Relaxed structures from a DFT study of the gas-phase ligand exchange Ir(Me-amd)(CO)2 + Al(CH3)3 → Ir(CH3)(CO)2 + Al(Me-amd)(CH3)2; Me-amd: N,N'-dimethylacetamidinate

They can include metastable forms and fragments. Learned potentials proposed many of the starting structures.

The products' complex (1 Al, 9 C, 18 H, 1 Ir, 2 N and 2 O atoms, singlet), relaxed in ωB97X-D3(BJ):
33
pbc="F F F"
Ir -1.45 -0.096 -1.205
C -1.294 -2.818 0.092
H -1.819 -2.965 1.051
H -0.623 -3.675 -0.084
H -2.057 -2.837 -0.701
N -0.599 -1.54 0.031
C 0.434 -1.262 0.803
C 0.966 -2.265 1.797
H 2.021 -2.488 1.579
H 0.404 -3.204 1.798
H 0.927 -1.837 2.809
N 1.018 -0.071 0.708
C 2.157 0.259 1.556
H 2.482 1.284 1.325
H 1.907 0.233 2.63
H 3.022 -0.404 1.384
C -0.471 -0.775 -2.728
O 0.111 -1.18 -3.621
C -2.241 1.327 -2.122
O -2.713 2.231 -2.639
Al 0.504 1.279 -0.557
C -0.014 2.956 0.326
H 0.869 3.545 0.631
H -0.597 3.6 -0.357
H -0.633 2.792 1.223
C 1.844 1.408 -1.995
H 1.449 1.939 -2.879
H 2.214 0.428 -2.342
H 2.723 1.984 -1.654
C -2.479 0.49 0.53
H -3.296 -0.248 0.665
H -1.829 0.418 1.417
H -2.937 1.49 0.527

The products' complex (1 Al, 9 C, 18 H, 1 Ir, 2 N and 2 O atoms, singlet), relaxed in ωB97X-D3(BJ):
33
pbc="F F F"
Ir -1.063 -0.577 -1.445
C -2.944 -0.209 0.899
H -3.067 -1.099 1.541
H -3.556 -0.368 0
H -3.361 0.663 1.43
N -1.561 -0.01 0.495
C -0.644 0.368 1.366
C -1.056 0.624 2.796
H -0.203 0.843 3.445
H -1.586 -0.251 3.2
H -1.75 1.478 2.84
N 0.614 0.516 0.965
C 1.661 0.944 1.885
H 2.609 1.006 1.329
H 1.471 1.943 2.312
H 1.821 0.228 2.709
C -1.557 1.168 -2.114
O -1.848 2.201 -2.501
C -0.467 -1.237 -3.088
O -0.057 -1.662 -4.067
Al 1.184 0.278 -0.857
C 1.562 2.028 -1.678
H 2.553 2.4 -1.359
H 1.594 1.966 -2.78
H 0.825 2.806 -1.416
C 2.576 -1.099 -1.014
H 2.377 -1.98 -0.383
H 3.571 -0.706 -0.738
H 2.662 -1.458 -2.055
C -0.62 -2.435 -0.572
H -1.596 -2.937 -0.411
H 0.011 -3.123 -1.154
H -0.155 -2.307 0.419

The reactants' complex (1 Al, 9 C, 18 H, 1 Ir, 2 N and 2 O atoms, singlet), relaxed in ωB97X-D3(BJ):
33
pbc="F F F"
Ir -1.261 1.25 -1.13
C -3.075 -0.429 1.029
H -3.002 -0.768 2.072
H -3.311 -1.295 0.392
H -3.899 0.295 0.947
N -1.853 0.18 0.556
C -0.732 0.298 1.183
C -0.423 -0.018 2.609
H 0.483 -0.64 2.646
H -1.248 -0.541 3.106
H -0.216 0.914 3.156
N 0.239 0.775 0.297
C 1.221 1.735 0.817
H 1.916 1.985 0.005
H 0.735 2.664 1.16
H 1.811 1.302 1.639
C -2.836 1.463 -2.088
O -3.833 1.58 -2.641
C -0.344 2.253 -2.404
O 0.23 2.889 -3.161
Al 1.225 -0.827 -0.595
C 1.919 -0.086 -2.293
H 1.173 -0.07 -3.104
H 2.339 0.932 -2.212
H 2.75 -0.728 -2.641
C -0.188 -2.211 -0.716
H -0.606 -2.508 0.264
H 0.233 -3.13 -1.163
H -1.037 -1.909 -1.355
C 2.658 -1.249 0.718
H 3.195 -2.145 0.353
H 3.421 -0.458 0.817
H 2.317 -1.504 1.738
